compound	space group	method	result
SrCu2Zn3	P6/mmm	DFT (r2SCAN)	shear modulus G 29 GPa; Young's modulus of elasticity 78 GPa
CaFe2O4-type strontium scandate	-	DD-r2SCANH with spin-orbit coupling	Eg^dir − Eg (DD-r2SCANH) 0.00 eV
Y3WO7	C2221	DFT (r2SCAN)	formation energy per atom -3.40 eV per atom
Mn7AuN2	P4/mmm	DFT (r2SCAN)	net magnetic moment μ 1.69 μB/atom